First-principles data

Crystal & Symmetry & System & Method & Result \\
\hline
orthorhombic TiTaNi2Si2 & #38 & neutral v_Ti defect, supercell size: 24 atoms & DFT-r2SCAN & density of states within about 0.4 eV of the Fermi energy 0.642 states/eV per atom \\
Zr4N3 & P-1 & Hf substituting for Zr (5-fold site), 1 in 16 & DFT-r2SCAN & density of states within about 0.4 eV of the Fermi energy 0.364 states/eV per atom \\
tetragonal Cu4MnSe4 & #121 & neutral Cu_i defect, supercell size: 36 atoms & DFT-PBEsol & density of states within about 0.4 eV of the Fermi energy 0.383 states/eV per atom; spin polarization near E_F 69.52 %; net spin magnetic moment per cell 13 μ_B; maximum atom-resolved spin moment 3.318 μ_B \\
tetragonal CoSn2 & #140 & - & DFT-r2SCAN & density of states within about 0.4 eV of the Fermi energy 0.509 states/eV per atom \\
trigonal Hf2ZrSe2Te4 & #156 & As_Se defect (next to 3 Zr), 1 in every 8 substituted & r2SCAN+D3(BJ) & density of states within about 0.4 eV of the Fermi energy 0.174 states/eV per atom \\
triclinic Ca2Zn2Bi3 & #2 & neutral Bi_i defect, supercell size: 28 atoms & DFT-PBEsol & density of states within about 0.4 eV of the Fermi energy 0.316 states/eV per atom \\
L12 TaRh3 & - & Mg_Ta defect, 1 in every 8 substituted & DFT-r2SCAN & density of states within about 0.4 eV of the Fermi energy 0.635 states/eV per atom \\
D019 Fe3Ga & #194 & Hg_Ga defect, 1 in every 6 substituted & DFT-HSE06 & density of states within about 0.4 eV of the Fermi energy 0.383 states/eV per atom; spin polarization near E_F -45.07 %; net spin magnetic moment per cell 49.36 μ_B; maximum atom-resolved spin moment 2.959 μ_B \\
hexagonal Mg14SiSb & #187 & - & DFT-PBEsol & density of states within about 0.4 eV of the Fermi energy 0.372 states/eV per atom \\
monoclinic Ba4CuAu2 & #12 & - & DFT-HSE06 & density of states within about 0.4 eV of the Fermi energy 0.643 states/eV per atom; isotropic shear modulus μ (Hill approximation) 9.56 GPa; E_VRH 24.40 GPa; ν_H 0.275; aggregate compressional wave velocity V_P 2.304 km/s; transverse acoustic velocity v_T in polycrystalline form 1.283 km/s \\
Bi2Te3-type In2Te3 & - & Au_In defect, x_Au = 25% & rev-vdW-DF2 & density of states within about 0.4 eV of the Fermi energy 0.412 states/eV per atom \\
orthorhombic Sr2Cu3InSn4 & #21 & - & DFT-PBEsol & density of states within about 0.4 eV of the Fermi energy 0.317 states/eV per atom \\